Computed values

According to r2SCAN+SOC, a Ga4BP5(11-20) slab (R3m, no. 160) (5.6 Å slab) (remark: doubtful: it includes the strain energy of another functional's geometry) has a surface energy σ of 0.80 J/m².
According to WC, an alpha-Ta(001) slab (14.8 Å slab) (remark: doubtful: it includes the strain energy of another functional's geometry) has a surface energy σ of 2.71 J/m². In experiments on Ta (Im-3m), the mean surface energy is 2.5 J/m² (solid at melting point).
According to HSE03, the (001) surface of Hf6CuZn5 (Immm) (6.9 Å film) has a density of states within about 0.2 eV of the Fermi energy of 0.726 states/eV per atom.
At the r2SCAN meta-GGA level, CuAl6 (Fmmm, no. 69) shows a density of states within about 0.4 eV of the Fermi energy of 0.324 states/eV per atom.
According to HSE06 hybrid DFT, v(Sr)× in SrAgIn2Sn (I4mm, no. 107) (25-site supercell) has a density of states within about 0.4 eV of the Fermi energy of 0.266 states/eV per atom.
According to GGA-PBEsol, v(As)× (site 3 of 4) in ordered InP0.5As0.5 (P3m1, no. 156) (48-site supercell) (remark: doubtful: the moment doesn't fit the electron count, so bands are partly filled on this k-mesh) has a total magnetic moment per cell of 0.869 μB and a largest single-site spin moment (m_max) of 0.075 μB.
At the r2SCAN meta-GGA level, O(i)× in ordered MgRh2Sn0.5Ge0.5 (P4/mmm, no. 123) (32-atom cell, chemical potentials of the pure elements) shows a ΔEf of -0.33 eV.
At the r2SCAN meta-GGA level, v(Pt)× in CoPtF6 (P-31c, no. 163) (48-site supercell) shows a mean outward relaxation of the nearest neighbours around the defect of 0.195 angstrom and a maximum change in position of a host atom of 0.211 angstrom.
According to B3LYP, Ge3Bi10Se2Te21 (P3, no. 143) (dopants on nearby sites) (remark: doubtful: it includes the strain energy of another functional's geometry) has an energy change ΔE on forming the pair from isolated defects of -0.246 eV.
At the r2SCAN meta-GGA level, Cd(Zn)× (site 3 of 5) in ordered Cd0.375Zn0.625S0.625Se0.375 (Cm, no. 8) (32-atom cell, chemical potentials of the pure elements) shows a ΔEf of 0.31 eV.
According to OFR2, an ε-Au3In(001) slab (20.5 Å slab) (remark: doubtful: it includes the strain energy of another functional's geometry) has a surface energy σ of 0.69 J/m².
According to GGA-PBEsol, Sn substituting for Al (next to 3 Al, 1 Hf and 12 Mn) in HfMn8Al3 (P3m1) (1 in 9) has a density of states within about 0.4 eV of the Fermi energy of 1.042 states/eV per atom, an electron spin polarization in an energy window around EF of 2.10 %, a total magnetic moment per cell of 2.131 μB and a largest single-site spin moment (m_max) of 0.906 μB.
According to GGA-PBEsol, V3C (Pnma) has a θD from elastic constants of 566.4 K.
At the DFT-LDA level, the (10-10) surface of Hf2IrAl3 (P63/mmc) (9.0 Å film) shows a density of states within about 0.2 eV of the Fermi energy of 0.900 states/eV per atom.
According to DFT-LDA, CaPdCuGa2 (I-4m2, no. 119) has an average volume per atom of 17.2 Å3/atom.
According to GGA-PBEsol, LuCu2Si2 (I4/mmm, no. 139) has an E_f of -0.60 eV per atom.
According to GGA-PBEsol, a neutral Ca vacancy (16-fold site) in Ca3Pt7Al2 (C2/m) (36-atom cell, from the pure elements) (remark: doubtful: a label or description may not fit the structure that was computed) has a ΔEf of 2.71 eV.
At the HSE06 hybrid DFT level, Re(Mo) in Ti3MoSi4 (Pmmm, no. 47) (substitution level 1/4) shows an energy of substitution of 0.46 eV.
According to r2SCAN+rVV10, Si(Ge) in Nb4GeC2Sb (P-6m2, no. 187) (substitution level 1/4) has a density of states within about 0.4 eV of the Fermi energy of 0.436 states/eV per atom.
At the HSE06 hybrid DFT level, ordered Ta0.25Nb0.75Zn (I4mm, no. 107) shows an average volume per atom of 17.0 Å3/atom.
At the HSE06 hybrid DFT level, a Ni3GeSi2(001) slab (P21/m, no. 11) (7.9 Å slab) shows a density of states within about 0.2 eV of the Fermi energy of 0.310 states/eV per atom.
According to PET-OMAD-S (machine-learned potential), NbW6Mo5 (Immm, no. 71) has a bulk modulus B of 269 GPa.
At the HISS level, a Rb2KCoH6(110) slab (Fm-3m, no. 225) (8.8 Å slab) shows a conduction band minimum below the vacuum level of 1.52 eV.
At the HSE06 hybrid DFT level, a LiO2(001) slab (Pa-3, no. 205) (9.6 Å slab) (remark: doubtful: it includes the strain energy of another functional's geometry) shows a surface energy σ of -1.35 J/m².